Simulation summary

[PBEsol] (-111) facet of monoclinic HfO2 hydroxylated to 2.3 terminal and 2.3 bridging OH sites per nm², band of the O-H stretch of OH bonded to Hf (one mode per cell) at the reacting site before the step O-H* + SiH3(NSi2H6) → O-SiH3* + disilazane, 1.3 nm² supercell (remark: not checked against measurements): integrated IR absorption intensity per cell, polarised along the surface normal = 10 km/mol
[r²SCAN+rVV10] hydroxylated α-Al2O3(0001) surface with 15.3 bridging OH groups per nm², C atom (in C4H10O2Sb; bonded to 3 H and C; one of 2 alike) of the adsorbed product of the step O-H* + Sb(OEt)3 → O-Sb(OEt)2* + EtOH, coverage 0.73 × 10¹⁴ cm⁻² (remark: the product may have lower forms): interatomic distance between bonded C and H atoms = 1.09 Å, bond distance R(C–C) = 1.52 Å, Δz above the uppermost heavy atom of the adsorbate-free surface = 3.4 Å
[transition-state theory on RPBE with r²SCAN+rVV10's prefactor] single Sb adatom at a close-packed step of W(110) (remark: the same calculation in r2SCAN+rVV10 missed its lab check on barriers; the prefactor is assumed, and may be tenfold off): kex,down per path (T = 25 °C) = 3e-15 s⁻¹, kex,down per path (T = 100 °C) = 7.4e-10 s⁻¹, kex,down per path (T = 250 °C) = 0.0010 s⁻¹, kex,down per path (T = 400 °C) = 2.6 s⁻¹
[r2SCAN] oxygen-vacancy–hydrogen complex near the interface of an amorphous La2O3 film on amorphous SiO2, within non-crystalline SiO2, 1.6 Å from interface no. 1 (remark: one site in one model; the passivant doesn't stay bonded at the defect; the defect moves or rebonds away from this site; its depth differs with its charge; this method missed its lab check): d(O-H), q = +3 = 0.983 Å, harmonic O-H stretching-mode wavenumber (q = +3) = 3362 cm⁻¹, anharmonic oxygen-hydrogen stretching wavenumber, charge +3 = 3084 cm⁻¹, harmonic O–deuterium stretch wavenumber, q = +3 = 2448 cm⁻¹, ν_anh(O-D), charge +3 = 2301 cm⁻¹
[HSE06] wurtzite GaN [P63mc], Ca on Ga's site next to a vacancy of N, charge +1, spin 1/2, about Cs symmetry, nucleus: N with 4 Ga at 1.90 to 1.97 Å, 1.9 Å from the atom with the most spin, mean of 2 alike: smallest-magnitude principal value of the ¹⁴N hyperfine tensor = 5.07 MHz, intermediate-magnitude principal value of the ¹⁴N hyperfine tensor = 5.14 MHz, largest-magnitude principal value of the ¹⁴N hyperfine tensor = 10.2 MHz, core contribution to A_iso(¹⁴N) = -1.52 MHz
[HSE06 on r²SCAN+rVV10 geometries] polar Pca2₁ phase of ZrO2 with 6.25 cat.% Sc and 3.12 cat.% Mo, zero stress, one Zr29Sc2MoO64 SQS supercell, best unconstrained minimum-energy path found for switching 32 f.u.: calculated band-gap energy (at the transition state) = 3.7 eV
[PBEsol ΔSCF on r²SCAN+rVV10 geometries] hydroxylated rutile SnO2(110) with terminal OH groups at 4.7 per nm² and bridging OH groups at 4.7 per nm², surface Sn atom (bonded to 5 O, and to O of the adsorbate; 1.9 Å below the adsorbate-free surface's top heavy atom) beside the adsorbed product of the step OH* + EtOH → OEt* + H2O, coverage 0.78 × 10¹⁴ cm⁻² (remark: its lab check passed, but had no case like this; the product may have lower forms): tin 3d5/2 core-electron binding energy shift (ΔCEBE) from the same level in the substrate = 0.02 eV
[r2SCAN] layered hexagonal (held flat) Al0.75Sc0.25N with Zr on 6.25% of the cation sites and compensating vacancies on 2.08% of the cation sites, clamped to the wurtzite phase's (0001) plane at -2% biaxial strain, one quasi-random Al32Sc12Zr3N48 cell (remark: not checked against measurements): a lattice parameter = 3.213 Å, cell parameter c = 4.653 Å